Q: What does MACE-MPA-0 (machine-learned potential) give for Ni9Hf4Ti5 in P31m?
A: The volume is 15 Å3/atom.

Task: estimate the r2SCAN result for a KLi<sub>2</sub>Sb(100) slab in Pmmn (14.2 Å film).
Answer: ionization potential (IP) 3.9 eV

Q: What does MACE-MPA-0 (machine-learned potential) give for LuSc<sub>5</sub>Se<sub>4</sub>S<sub>4</sub> in P-1?
A: The Hill shear modulus is 40.97 GPa, the VRH-averaged elastic modulus E is 98.55 GPa, the highest zone-center phonon frequency of the computed cell is 295.4 1/cm, the mixing enthalpy with respect to C2/m Sc<sub>3</sub>Se<sub>2</sub>S<sub>2</sub> and C2/m Lu<sub>3</sub>Se<sub>2</sub>S<sub>2</sub> is 0.022 meV atom⁻¹, the Poisson's ratio (Hill) is 0.203 and the longitudinal wave velocity of the polycrystalline aggregate is 4.893 km/s.

Task: estimate the PET-OMat-S (machine-learned potential) result for the (100) surface of La2Ni2Ga in P4/mbm (3.6 Å film).
Answer: surface energy 0.9 J/m²

Task: estimate the TM result for the neutral point defect V<sub>Ge</sub> in Sc<sub>2</sub>GeN in R-3m (28-atom cell).
Answer: density of states within about 0.4 eV of the Fermi energy 0.388 states/eV per atom

Task: estimate the SG4 result for the neutral point defect Li<sub>i</sub> in Pt<sub>3</sub>SeS<sub>3</sub>Te<sub>2</sub> in P3m1 (36-atom cell, from the pure elements) (remark: doubtful: it includes the strain energy of another functional's geometry).
Answer: ΔE<sub>f</sub> -0.9 eV

Task: estimate the r2SCAN result for Tl substituting for In (site 1 of 2) in RbAcIn2Br6 in R3 (1 in 6).
Answer: substitutional energy -0.5 eV

Q: What does HSE06 give for the neutral point defect V<sub>Ni</sub> in Rh<sub>2</sub>NiInC in P4/mmm (30-atom cell, from the pure elements) (remark: doubtful: it includes the strain energy of another functional's geometry)?
A: The ΔE<sub>f</sub> is 0.7 eV.

Task: estimate the PET-OMAD-S (machine-learned potential) result for a neutral Hf vacancy (site 2 of 2) in Hf4GeC2S in P-6m2 (32-atom cell, from the pure elements).
Answer: ΔE<sub>f</sub> 4.8 eV

Q: What does r2SCAN give for the (100) surface of HfAg3 in P4/nmm (6.4 Å film)?
A: The surface energy is 1.4 J/m².

Q: What does HSEsol give for the (010) surface of ZrCoGe in Pnma (7.8 Å film) (remark: doubtful: it includes the strain energy of another functional's geometry)?
A: The surface energy is 2.6 J/m².

Q: What does PET-OMAD-S (machine-learned potential) give for the point defect Te<sub>Br</sub> (site 2 of 2) in Tl<sub>2</sub>InBiBr<sub>6</sub> in R3 (1 in 18)?
A: The substitutional energy is 1.6 eV.